First-principles data

CoAuNa₂O₄ in Cm, no. 8, (100) biaxial strain, ε = +0.75% / GGA-PBEsol (remark: doubtful: it relaxed to a cell whose proportions differ from the given one's by over 8%) / net magnetic moment μ: 0.00 μ_B/atom
V₄W in P1̄, no. 2 / HSE12s / density of electronic states g(E) within roughly 0.4 eV on either side of the Fermi level: 0.967 states/eV per atom
Al₂Ru₂La in I4/mmm, no. 139 / PET-OMAD-S (machine-learned potential) (remark: without LO-TO splitting) / highest Γ-point phonon frequency: 356 cm-1
MgSrBa₂ in P4/mmm, no. 123, same cell size and shape as Ba₂SrZn / HSE06 hybrid DFT / density of electronic states g(E) within roughly 0.2 eV on either side of the Fermi level: 1.128 states/eV per atom
Cu₆Pt₅Co in P6̄2m, no. 189 / r2SCAN meta-GGA (remark: doubtful) / mean atomic volume: 13.3 Å³/atom
AlFe in Imma, no. 74, (001) biaxial strain, ε = +3% / HSE06 hybrid DFT (remark: doubtful: it relaxed to a cell whose proportions differ from the given one's by over 8%) / lowest zone-center optical phonon frequency (negative if imaginary): 75.64 cm-1
Ge₂C in I4̄m2, no. 119 / HSE06 hybrid DFT (remark: doubtful) / calculated E_gap: 0.44 eV
PbHg2ZnTe4 in P-4m2 / HSE06 hybrid DFT / calculated E_gap: 0.79 eV
GaPd₃ in Pm3̄m, no. 221 / r2SCAN meta-GGA / mean atomic volume: 14.7 Å³/atom
K₂SiCl₆ in Fm3̄m, no. 225 / N12 / calculated minimum direct band gap: 3.558 eV
AgTlS in P4/nmm, no. 129 / r²SCAN+rVV10 / mean atomic volume: 23.1 Å³/atom
CuGa3P2Se2 in P-4m2 / DFT-LDA / compression modulus: 86 GPa
chalcopyrite SnZnAs₂ / MACE-MPA-0 (machine-learned potential) / highest zone-center phonon frequency of the computed cell: 230.8 cm-1
CrSnO2 in P63/mmc, +0.75% biaxial strain in the (11-20) plane / r²SCAN+rVV10 / mean atomic volume: 13.2 Å³/atom
Zn₂CdMgS₄ in R3m, no. 160 / HSE06 hybrid DFT / calculated minimum direct band gap: 2.802 eV
Ru₂TiMg in P4/mmm, no. 123, same cell size and shape as MgVRu₂ / HSE06 hybrid DFT / calculated E_gap: 0.00 eV
Cd₂SnTl₂Te₄ in C2/m, no. 12, same cell size and shape as Tl₂SnZn₂Te₄ / HSE06 hybrid DFT / calculated E_gap: 0.75 eV
SnLiKS₂ in C2/m, no. 12, under 2 GPa / HSE06 hybrid DFT / calculated E_gap: 2.51 eV
rock-salt BaO in Fm3̄m, no. 225 / r2SCAN meta-GGA / mean atomic volume: 21.3 Å³/atom
NbGaBa₂O₆ in Fm3̄m, no. 225, +3% biaxial strain parallel to (111), zero out-of-plane strain / r2SCAN meta-GGA / lowest zone-center optical phonon frequency (negative if imaginary): 100.5 cm-1 / orientationally averaged electronic relative permittivity εr,∞: 4.765 / static refractive index n(0) averaged over directions: 2.183 / birefringence Δn (ne − no): -0.017
CdSr₂I₆ in P3̄1m, no. 162 / PET-OMat-S+D3(BJ) (machine-learned potential) / compression modulus: 13 GPa
CdMgGe₂As₄ in I4̄, no. 82, under 1 GPa / HSE06 hybrid DFT / ΔV/V0: -1.580 %
CrSbF₆ in R3̄, no. 148, [11̄00], [0001] shear strain component = +4.5% / GGA-PBEsol / largest atomic spin magnetic moment: 2.505 Bohr magnetons / ΔE vs. the undeformed cell: 3.364 meV atom⁻¹ / shear component of the stress tensor: 1.632 GPa
Al₅PAs₃Sb in Imm2, no. 44 / GGA-PBEsol / compression modulus: 70 GPa